MnFe3PtNi3(100) slab (Imm2, #44), film 8.9 angstroms in thickness / r2SCAN meta-GGA / magnetic moment per atom 1.97 μB per atom
Ti5In, (010) surface slab, thickness ~12 Å, Sc replacing the outermost Ti atoms / DFT (PBEsol) / magnetic moment per atom 0.05 μB per atom
Mn4IrPt3Sn4 (P-43m, #215) / optB88-vdW / magnetic moment per atom 1.18 μB per atom
PdNi4(100) slab (C2/m, #12), film 10.8 angstroms in thickness / rMS-RPBEl / magnetic moment per atom 0.68 μB per atom
VNbO4 (C2/m, #12) / PBEsol+SOC / magnetic moment per atom 0.33 μB per atom
MgRuO4, (001) surface slab, ~8 Å thick ({101} of the parent tetragonal lattice), outermost O replaced by S / DFT (PBEsol) (remark: doubtful: the cells may be in different spin or electronic states, so their differences needn't come from the stated change) / magnetic moment per atom 0.19 μB per atom
Fe5Pt3PdNi(110) slab (P4mm, #99), film 7.5 angstroms in thickness / DFT (PBEsol) / magnetic moment per atom 1.69 μB per atom
Ni8Cu3(100) slab (C2/m, #12), film 3.8 angstroms in thickness / r2SCAN meta-GGA / magnetic moment per atom 0.55 μB per atom
ScFeSi (P-62m, #189) / DFT-LDA / magnetic moment per atom 0.00 μB per atom
IrNi5CuAu (Immm) / r2SCAN meta-GGA (remark: doubtful) / magnetic moment per atom 0.50 μB per atom
MnRu5Al4(110) slab (P4/mmm, #123), film 8.4 angstroms in thickness / DFT (PBEsol) / magnetic moment per atom 0.27 μB per atom
SmNi2Ge2(100) slab (I4/mmm, #139), film 4.1 angstroms in thickness / BEEF-vdW / magnetic moment per atom 1.18 μB per atom
Fe7Ir(100) slab (I4/mmm, #139), film 6.0 angstroms in thickness / DFT (PBEsol) / magnetic moment per atom 2.34 μB per atom
Mn2NiAl3 (P4/mmm), (110) surface, 5.9 Å film / r2SCAN meta-GGA / magnetic moment per atom 1.18 μB per atom
CrPd3Cu3, (0001) surface slab, roughly 11 angstroms thick, using the ordered phase's crystallographic axes / HISS (remark: not the ground state) / magnetic moment per atom 0.66 μB per atom
NaPrO2 (I41/amd, #141) / r2SCAN meta-GGA / magnetic moment per atom 0.50 μB per atom